DFT results

According to HSE, Ge5SiN8 (F-43m) (+1.5% biaxial strain in the (111) plane, other dimensions held) has a theoretical smallest direct gap of 3.071 eV.
At the r²SCAN level, GeMg2O4 (Cmc21) (fixed Mg2SiO4 cell) shows a theoretical smallest direct gap of 4.960 eV. Experiment gives GeMg2O4 (spinel, Fd-3m) an optical gap of 5.1 eV (film, spectroscopic ellipsometry).
At the GGA-PBEsol level, H6OsTh (R-3m) shows a theoretical smallest direct gap of 2.406 eV.
At the B3LYP level, Ba4PoTe3 (Pm-3m) (+2.4% equibiaxial strain in (001)) shows a theoretical smallest direct gap of 2.712 eV.